DFT results

r²SCAN+U predicts that AcNiRuO6 (space group P312, trigonal) has a splitting between the top valence band and the next same-spin band of 0.06 eV.
r²SCAN+U gives MnAlGeO5 (space group Pnnm, orthorhombic) a splitting between the top valence band and the next same-spin band of 0.22 eV.
DFT-r2SCAN predicts that beta-Cu3V2O8 has a splitting between the top valence band and the next same-spin band of 0.12 eV.
DFT-r2SCAN predicts that Ra4Cu2Sc2O9 (space group Fmmm, orthorhombic) has a splitting between the top valence band and the next same-spin band of 0.01 eV.
r²SCAN+rVV10 gives Rb2NaCuCl6 (space group Fm-3m, cubic) a splitting between the top valence band and the next same-spin band of 0.00 eV.
DFT-r2SCAN predicts that Na2AgPbF8 (space group Cmmm) has a splitting between the top valence band and the next same-spin band of 0.45 eV.
r²SCAN+U predicts that FeClF (space group P42/mmc) has a splitting between the top valence band and the next same-spin band of 0.00 eV.
DFT-r2SCAN predicts that Na2Cr2TiS6 (space group C2/m, monoclinic) has a splitting between the top valence band and the next same-spin band of 0.00 eV.
r²SCAN+U predicts that Ca2TiNbO6 (space group P21/m) has a splitting between the top valence band and the next same-spin band of 0.00 eV.
r²SCAN+U predicts that Mn4CrO8 (space group C2/m) has a splitting between the top valence band and the next same-spin band of 0.35 eV.
r²SCAN+U+rVV10 predicts that CsCo2PuCl8 (space group R32, rhombohedral) has a splitting between the top valence band and the next same-spin band of 0.22 eV and a separation of the valence-band edges of the two spin channels of 1.12 eV.
r²SCAN+U predicts that PbCrF5 (space group C2/c, monoclinic) has a splitting between the top valence band and the next same-spin band of 0.03 eV.
DFT-r2SCAN gives CaCuO2 (space group Cmmm, orthorhombic) a splitting between the top valence band and the next same-spin band of 0.46 eV.
r²SCAN+U+rVV10 predicts that TlMoHBr6 (space group C2) has a splitting between the top valence band and the next same-spin band of 0.48 eV.
DFT-r2SCAN gives Ba3CuPtO6 (space group C2/c) a splitting between the top valence band and the next same-spin band of 0.06 eV.
r²SCAN+rVV10 predicts that LiAg2UCl8 (space group P2/m) has a splitting between the top valence band and the next same-spin band of 0.00 eV.